Calculated properties

triclinic Bi3SbSe3Te3 (space group P1, #1), Sn atom occupying a Bi lattice site (site 1 of 3), 1 in 9
functional: LDA
remark: doubtful: it includes the strain energy of another functional's geometry
substitution energy: 0.11 eV

Ba2ScTaO6 (space group P4/mmm), N substituting for O (next to 1 Ta), 1 in 24
functional: PBE
substitution energy: 5.44 eV

Zr2O2TeS (space group P21), Br substituting for S, 1 in 4
functional: PBE
substitution energy: 1.22 eV

tetragonal CsFe2As2 (space group I4/mmm, #139), Si atom occupying an As lattice site, 1 in 10
functional: MACE-MPA-0 (machine-learned potential)
substitution energy: 0.72 eV

tetragonal MgTaNbO6 (space group P-42_1m, #113), Mo atom occupying a Nb lattice site, 1 in 4
functional: r2SCAN
substitution energy: 3.29 eV

monoclinic ordered TiSi0.5Ge0.5 (space group C2/m, #12), Ga atom occupying a Si lattice site, 1 in 7
functional: PBEsol
substitution energy: 0.20 eV

tetragonal ordered AlAs0.5Sb0.5 (space group P-4m2, #115), Te atom occupying an As lattice site, 1 in 8
functional: PBEsol
substitution energy: 0.88 eV

monoclinic Li6LaYBi4 (space group P2/m, #10), Ge atom occupying a Bi lattice site (next to 2 La, 7 Li and 1 Y), 1 in 8
functional: PBEsol
remark: doubtful: it includes the strain energy of another functional's geometry
substitution energy: 0.77 eV

Ga2AlAs2Sb (space group P3m1), Mg substituting for Ga (next to 1 As and 3 Sb), 1 in 8
functional: PBEsol
remark: doubtful: it includes the strain energy of another functional's geometry
substitution energy: 0.40 eV

Li5CuCl6 (space group P3m1), Mg substituting for Li (site 2 of 5), 1 in 15
functional: LDA
remark: doubtful: it includes the strain energy of another functional's geometry
substitution energy: 2.83 eV

LiScS2 (space group R-3m), Cl substituting for S, 1 in 14
functional: PBE
substitution energy: 0.09 eV

orthorhombic TiNbN2 (space group Pmm2, #25), Hf atom occupying a Nb lattice site, 1 in 8
functional: PET-OMAD-S (machine-learned potential)
substitution energy: -0.21 eV